Computed values

Formula & Symmetry & System & Theory & Remark & Result \\
\hline
CaMgAl & No. 74 & - & HISS & - & density of states within about 0.2 eV of the Fermi level 0.457 states/eV per atom \\
RhAgCu$_4$ & No. 216 & - & HISS & - & calculated band gap 0.00 eV \\
SrRu$_2$O$_6$ & No. 162 & under biaxial strain of -0.8% in the (10$\bar{1}$0) plane & PET-MAD-S 1.6 (machine-learned potential) & - & lowest optical phonon at the zone centre (negative if imaginary) 110.3 cm⁻¹ \\
SrRhAl$_4$Si$_2$ & No. 123 & - & LAK & doubtful: it includes the strain energy of another functional's geometry & formation energy -0.51 eV/atom \\